Q: What does RPBE give for NiSi (Pmmn) (uniaxially strained by +2.4% along [010])?
A: The DOS within ~0.2 eV of E<sub>F</sub> is 0.297 states/eV per atom, the average Fermi velocity is 5.520 10⁵ m/s, the strain energy E<sub>s</sub> is 1.434 meV per atom and the stress along the uniaxial loading direction (positive for tension) is 1.974 GPa.